DFT results

Task: estimate the HSE06 result for Tl substituting for Al in Ag7Al (Fm-3m) (1 in 4).
Answer: substitution energy E_sub 0.39 eV

Q: What does PBEsol give for a substitutional Ta impurity at the vanadium site in CaV2O5 (#59) (1 in 8) (remark: doubtful: the moment doesn't fit the electron count, so bands are partly filled on this k-mesh)?
A: The net magnetic moment of the simulation cell (spin only) is 1.224 μB and the largest on-site spin moment is 0.899 μB.

Task: estimate the r2SCAN result for AgSbH5F (#107).
Answer: near-Fermi-level density of states (DOS, window half-width ≈ 0.4 eV) 0.068 states/eV per atom

Task: estimate the B3PW91 result for Ag3AuSn2S4Te2 (#1) (remark: doubtful: it includes the strain energy of another functional's geometry).
Answer: alloy formation enthalpy from the Cmc21 parent compounds Ag2SnS2Te and Au2SnS2Te 11.06 meV/atom